First-principles data

crystal & symmetry & case & functional & remark & result \\
\hline
bixbyite In2O3 & - & Ga_In-F_i complex, ground-state structure at each charge state q & HSE06 & the supercell may bias an open shell's anisotropy; not checked against measurements & lower bound over defect orientations of the formation energy change per unit tensile biaxial strain in the (001) plane, defect charge 0 -22 meV/%; (dE_f/dε_∥)_max over orientations, (001) biaxial strain, tension positive, q = 0 18 meV/%; lowest slope of formation energy vs. tensile strain among defect orientations, uniaxial stress along [110], charge 0 -56 meV/%; highest slope of formation energy vs. tensile strain among defect orientations, uniaxial stress along [110], charge 0 41 meV/% \\
theta-Al2O3 & - & Ga_Al-Si_Al complex, charge 0, spin 1/2, on the Al site with 4 O at a mean 1.77 Å and the Al site with 4 O at a mean 1.77 Å, about C1 symmetry, nucleus: Al with 6 O at 1.80 to 2.02 Å, 3.28 Å from the atom with the most spin & PBEsol on HSE06 geometries & this charge is never the stable one; the isotropic part lacks core polarization & ²⁷Al isotropic hyperfine coupling constant 81.4 MHz; ²⁷Al dipolar hyperfine coupling b (A∥ = a_iso + 2b) 3.24 MHz \\
amorphous In-Zn-O with In:Zn = 1:5 & - & O atom (bonded to 4 Zn; 3.68 Å from the defect) at interstitial H (charge +1; as a hydroxyl; nearest metals Zn at 2.2 Å, Zn at 2.4 Å, Zn at 2.5 Å, Zn at 2.6 Å and Zn at 3.0 Å) & r2SCAN & not checked against measurements; a learned potential made the glass; includes a lasting rearrangement of the glass; without the cell's charged background, about 0.2 eV higher per unit of positive charge; with the core hole its sign may differ & initial-state oxygen 1s core-electron binding energy minus its mean value in the film without defects -0.12 eV; initial-state O 1s core-level binding energy shift relative to the same atom in the defect-free structure 0.01 eV \\
ceria (CeO2) & Fm-3m & point defect Pd_i & r2SCAN with HSE06 band edges & a lower state may be missing; less sure for a partly filled d or f shell; r2SCAN misplaces the host's 4f levels; a charge may not be stable; the host's gap may be too narrow & trap level Et − Ev (+2/+3) 1.26 eV; trap depth Ec − Et (+2/+3) 2.37 eV; trap level Et − Ev (0/+1) 2.52 eV; trap depth Ec − Et (0/+1) 1.11 eV; trap level Et − Ev (-1/0) 2.76 eV; trap depth Ec − Et (-1/0) 0.87 eV \\